First-principles data

| compound | case | theory | remark | energy of the crystal that it was cut from relative to the bulk monoclinic (P21/c) phase [meV per cation] |
|---|---|---|---|---|
| substrate-free Hf₀.₅Zr₀.₅O₂ film 6 cation layers thick, cut parallel to the (100) plane of the non-polar Pbcn crystal | indexed with a = 4.9 Å, b = 5.7 Å, c = 5.2 Å, Hf and Zr on alternating planes, each surface with 1 NH in place of O per 30 Å² | one-shot HSE06 on r2SCAN+rVV10 orbitals and geometries | not checked against measurements | 82.2 |
| a free-standing (111) film of 5 cation layers cut from cubic (Fm-3m) HfO2 | with 2 × (O replaced by NH) on each face per 44 Å² cell | one-shot HSE06 on r2SCAN+rVV10 orbitals and geometries | not checked against measurements | 238.1 |